DFT results

Pca2₁ ZrO2 with Sr on 3.12% and W on 3.12% of the cation sites (cell and ions relaxed to zero stress, single Zr30SrWO64 SQS cell, single-domain state, 1 along the long axis, 3 along P measured from the fluorite phase) was studied in r2SCAN+rVV10 (remark: not checked against measurements), where its piezoelectric constant e33 equals -1.88 C/m², its piezoelectric constant e31 equals -2.25 C/m², its piezoelectric constant e32 equals -1.99 C/m², its piezoelectric constant e15 equals -0.30 C/m² and its piezoelectric constant e24 equals 0.76 C/m². Within r2SCAN+rVV10//rev-vdW-DF2, cyclo[C(CH2CH3)CH2CH2CH2CH2]* on Mo(110) (remark: the same calculation in rev-vdW-DF2 missed its lab check) is found to have a formation energy (against CH4(g) and H2(g)) of 4.78 eV. A free-standing 0.49 nm diameter [110] nanowire of RuAl (Pm-3m) (6 atoms per repeat, as Al3Ru3, 300 K, current along the wire) was studied in PBEsol on rescaled r2SCAN geometries (remark: not checked against measurements; partly reconstructed from the ideal cut; functionals differ widely on its moments; its moments gain little, and may vanish with more k-points), where its ballistic conductance equals 1.19 G₀, its ballistic conductance per cross-sectional area equals 0.491 ×10¹⁵ S/m², its ratio to the bulk's ballistic conductance per area equals 0.358, its ratio to the bulk's conductivity (at the same constant relaxation time) equals 0.190 and its share of the ballistic conductance in the majority spin channel equals 56 %. the gas-phase reaction HMe-amd → CH3NC(CH3)NH + CH3 (HMe-amd: N,N'-dimethylacetamidine) was studied in RPBE//PBE0-D3(BJ) (remark: not checked against measurements), where its reaction enthalpy at 298 K equals 285.3 kJ/mol. Within PBE0-D3(BJ)//ωB97X-D3(BJ), the dissociation of gaseous RuH(CO) into RuH and CO (remark: not checked against measurements) is found to have a bond dissociation energy at 0 K of 2.27 eV. H* + Ta(C2H5)(CH3)3Cl* → C2H6* + Ta(CH3)3Cl* on Al-terminated Al3Ta(110) was studied in harmonic transition-state theory on r2SCAN+rVV10//rev-vdW-DF2 (remark: the same calculation in rev-vdW-DF2 missed its lab check on barriers; only an estimate, as no saddle converged), where its log10 of the backward rate constant in s⁻¹ (300 °C, per site at unit coverages) equals -7.1. the gas-phase dissociation BF3(py) → BF3 + pyridine (py: pyridine) was studied in PBE0-D3(BJ)//ωB97X-D3(BJ) (remark: not checked against measurements), where its bond dissociation energy at 0 K equals 1.02 eV. A Ga atom (bonded to 4 O at 1.83 to 1.89 Å) in amorphous In-Ga-Zn-O (In:Ga:Zn = 1:3:6) (sample 3, generated by quenching, no defect introduced) was studied in r2SCAN meta-GGA (remark: such values missed their lab check; a learned potential made the glass), where its quadrupole coupling C_Q of ⁷¹Ga equals 15.9 MHz and its field-gradient asymmetry η equals 0.23. Within r2SCAN+rVV10//rev-vdW-DF2, WI on the (110) surface of tungsten (remark: the same calculation in rev-vdW-DF2 missed its lab check; a pose with a barely broken bond is lower; some starts fell apart, so it may be short-lived) is found to have a formation energy (against W(s), HI(g) and H2(g)) of -0.85 eV. Within binary-encounter-Bethe (BEB) theory on Hartree-Fock orbitals with an ωB97M-V threshold, gaseous In(OAc)3 (name: tris(acetato)indium) (remark: not checked against measurements) is found to have an electron-impact ionization rate coefficient (Maxwellian electrons, kT = 2 eV) of 1.9e-16 m³/s, an electron-impact ionization rate coefficient (Maxwellian electrons, kT = 3 eV) of 2.1e-15 m³/s, an electron-impact ionization rate coefficient (Maxwellian electrons, kT = 5 eV) of 1.8e-14 m³/s and an electron-impact ionization rate coefficient (Maxwellian electrons, kT = 10 eV) of 1.2e-13 m³/s. isolated Rh atom on substrate-free 1H-MoSe2 single layer with two side-by-side through-thickness Se divacancies was studied in r2SCAN+rVV10 (remark: not checked against measurements; leaving the opening costs more), where its barrier to pass through the sheet from where it lands equals 0.36 eV. Within r2SCAN meta-GGA, the Si-Sr pair (Si_Hf–Sr_Hf) in monoclinic hafnium oxide (P2_1/c) (charge -2, C1 symmetry, local vibrational mode: the 3rd highest of 3) (remark: its lab check passed, but had no case like this; may lie within the host's longitudinal optical band) is found to have a harmonic wavenumber of 839 cm-1 and a harmonic wavenumber (³⁰Si in place of ²⁸Si at the defect's Si) of 832 cm-1.